Calculated properties

amorphous oxide of In and Ga in the atomic ratio 3:1, O atom (bonded to 2 In and 1 Ga; 3.30 Å from the defect) at an O vacancy (charge +2; the missing O was bonded to 2 In and 1 Ga; nearest metals In at 2.5 Å, In at 2.6 Å, Ga at 2.9 Å, Ga at 3.1 Å and In at 3.5 Å) by LAK on r2SCAN geometries (remark: such values missed their lab check; a learned potential made the glass) → C_Q (e²qQ/h) of ¹⁷O 3.14 MHz
m-Hf0.5Zr0.5O2 (001) slab in vacuum (P21/c, 6 cation layers), Hf and Zr in alternate planes, with 1 × (O replaced by 2 F) on each face per 27 Å² cell by one-shot HSE06 on r2SCAN+rVV10 orbitals and geometries (remark: not checked against measurements) → E_surf (mean of both faces, relative to the crystal and free HF and H2O at 0 K) -0.06 J/m2, energy with respect to the bulk monoclinic (P21/c) phase and isolated HF and H2O molecules at 0 K -16.6 meV per cation, parent-crystal ΔE vs. bulk monoclinic (P21/c) 0.1 meV per cation, ΔE_rxn per O exchanged for 2 F (clean-slab reference, HF consumed, H2O formed, negative if favored) -2.662 eV, ionisation energy change ΔIE from the bare film (bulk band-edge reference, two-face average) 0.01 eV